Calculated properties

crystal  symmetry  theory  result
ReSSe  F-43m  r²SCAN  D_calc 8.663 g cm⁻³; mean nearest-neighbour (NN) spacing 2.425 angstrom; length of lattice vector a 9.696 angstrom; mean separation ⟨d⟩ between selenium and its 3 closest neighbors 2.634 angstrom
tetragonal ZnMoNbTi  No. 99  GGA-PBEsol  ΔE_f -0.2 eV/atom